Calculated properties

Task: estimate the RPBE result for diffusion of the Ti self-interstitial along the (101) twin boundary in C54 TiSi2 (conventional cell with a the shortest and c the longest edge) (remark: not checked against measurements; a path might leave an antisite behind; may depend on the cell's width).
Answer: migration barrier in the easiest direction minus the bulk's, plus the segregation energy 0.12 eV